Computed values

According to GGA-PBE, rhombohedral LiSbTi2S6 in R3, rhombohedral (-0.75% uniaxial strain along [0001]) has a mean transverse strain of 0.217 %.
At the r²SCAN level, rhombohedral NbWAl10 in R-3, rhombohedral (+1% uniaxial strain along [0001]) shows a mean transverse strain of -0.247 %.
According to GGA-PBEsol, hexagonal WO3 in P6/mmm (-0.8% uniaxial strain along [0001]) has a mean transverse strain of 0.056 %.
At the GGA-PBEsol level, tetragonal HfZrTiGeO8 in I-4, tetragonal (-1.5% uniaxial strain along [001]) shows a mean transverse strain of 0.337 %.
At the PBE+D3(BJ) level, trigonal TaWSSe3 in P3m1, trigonal (-4.5% uniaxial strain along [11-20]) shows a mean transverse strain of 0.873 %.
According to LDA, Ni6GaSi in P4/mmm (+2% uniaxial strain along [110]) has a mean transverse strain of -0.632 %.
According to r²SCAN, tetragonal Na2SrGeS4 in I-42m, tetragonal (-1.5% uniaxial strain along [001]) has a mean transverse strain of 0.396 %.
According to PBE+D3(BJ), rhombohedral AlB5N6 in R32, rhombohedral (-0.8% uniaxial strain along [11-20]) has a mean transverse strain of 0.139 %.
According to GGA-PBE, indium(III) nitride (+1.5% uniaxial strain along [0001]) has a mean transverse strain of -0.371 %.
At the r²SCAN level, hexagonal HgZnS2 in P6_3mc, hexagonal (+1.6% uniaxial strain along [11-20]) shows a mean transverse strain of -0.525 %.
According to GGA-PBEsol, rhombohedral MgCdSnGeO6 in R3, rhombohedral (+2% uniaxial strain along [1-100]) has a mean transverse strain of -0.600 %.
At the GGA-PBEsol level, rhombohedral GeSi3 in R3m, rhombohedral (-1.2% uniaxial strain along [0001]) shows a mean transverse strain of 0.217 %.
According to GGA-PBEsol, monoclinic CuInW2O8 in P2, monoclinic (-2% uniaxial strain along [001]) (remark: doubtful) has a mean transverse strain of 0.827 %.
At the GGA-PBE level, tetragonal Al4As3PO16 in I-4, tetragonal (-1.5% uniaxial strain along [001]) shows a mean transverse strain of 0.565 %.
At the GGA-PBEsol level, trigonal CoPd3Cu2Sn6 in P-3m1, trigonal (-3% uniaxial strain along [0001]) shows a mean transverse strain of 1.016 %.
At the GGA-PBEsol level, tetragonal Mg2SSe in P-4m2, tetragonal (-0.5% uniaxial strain along [110]) shows a mean transverse strain of 0.211 %.
According to r²SCAN, Nb4C3Si MAX phase (-1% uniaxial strain along [0001]) has a mean transverse strain of 0.315 %.
At the PBE+D3(BJ) level, tetragonal copper monoselenide in P4/nmm, tetragonal (+1.6% uniaxial strain along [110]) shows a mean transverse strain of -0.507 %.
At the GGA-PBEsol level, α-quartz silicon dioxide in P3_221, trigonal (-1% uniaxial strain along [0001]) shows a mean transverse strain of 0.129 %.
According to GGA-PBE, trigonal SnSi7C8 in P3m1, trigonal (-1.5% uniaxial strain along [11-20]) has a mean transverse strain of 0.221 %.
At the GGA-PBEsol level, rhombohedral SrHfNi2Sb2 in R3m, rhombohedral (-1% uniaxial strain along [1-100]) shows a mean transverse strain of 0.402 %.
According to r²SCAN, rhombohedral Li4NiHg2Sn in R3m, rhombohedral (+1.6% uniaxial strain along [0001]) has a mean transverse strain of -0.308 %.
At the GGA-PBE level, chalcopyrite copper aluminum telluride (-2.4% uniaxial strain along [110]) shows a mean transverse strain of 0.678 %.
At the GGA-PBE level, rhombohedral Mn2Fe5 in R-3m, rhombohedral (+3% uniaxial strain along [0001]) (remark: doubtful) shows a mean transverse strain of -0.507 %.